Simulation summary

## L12 FeNi3 (Pm-3m)
r2SCAN meta-GGA results
ΔH_f: -0.13 eV/atom

## orthorhombic Sc4C2As (Cmcm)
r2SCAN meta-GGA results
ΔH_f: -0.94 eV/atom

## tetragonal NbZn2Ga (P4/mmm)
r2SCAN+rVV10 results
ΔH_f: -0.33 eV/atom

## hexagonal NaHg2O2I (P6222)
r2SCAN+rVV10 results
ΔH_f: -0.85 eV/atom

## cubic Rb3BiO3 (P213)
r2SCAN+rVV10 results
ΔH_f: -1.52 eV/atom

## HfNi5 (F-43m)
r2SCAN+rVV10 results
ΔH_f: -0.32 eV/atom

## hexagonal BaAuP (P63/mmc)
r2SCAN meta-GGA results
ΔH_f: -1.04 eV/atom

## tetragonal Cu3GeS4 (I-42m)
r2SCAN meta-GGA results
ΔH_f: -0.43 eV/atom

## Cd2SeS (P3m1)
HSE06+D3 results
ΔH_f: -0.71 eV/atom

## FeGa2Se4 (P-42m)
r2SCAN meta-GGA results
ΔH_f: -0.62 eV/atom

## orthorhombic Cs2Zn3F8 (Cmmm)
r2SCAN meta-GGA results
ΔH_f: -2.69 eV/atom

## CdMoO2(PO4) (P21/c)
r2SCAN+rVV10 results
ΔH_f: -2.16 eV/atom